DFT results

HSE06 predicts that a Si–Mg defect pair (Si_Hf–Mg_Hf) in monoclinic hafnium oxide (charge -1, spin 1/2, about C1 symmetry, nucleus: O with 1 Si at 1.83 Å and 2 Hf at 2.10 to 2.11 Å, 2.47 Å from the atom with the most spin) (remark: this charge is never the stable one) has a ¹⁷O A-tensor eigenvalue of smallest magnitude of 0.01 MHz, a ¹⁷O HFC principal value Aii (second largest in magnitude) of 0.07 MHz, a largest-magnitude principal value of the ¹⁷O hyperfine tensor of -9.78 MHz and a core spin-polarisation contribution to A_iso(¹⁷O) of 2.45 MHz.
HSE06 predicts that a vacancy–Ca defect pair (V_O–Ca_Al) in alpha-alumina (space group #167) (charge 0, spin 1/2, about C1 symmetry, nucleus: O with 4 Al at 1.87 to 2.04 Å, 1.95 Å from the atom with the most spin) has a ¹⁷O A-tensor eigenvalue of smallest magnitude of -16.5 MHz, a ¹⁷O HFC principal value Aii (second largest in magnitude) of -16.6 MHz, a largest-magnitude principal value of the ¹⁷O hyperfine tensor of -29.7 MHz and a core spin-polarisation contribution to A_iso(¹⁷O) of 3.13 MHz.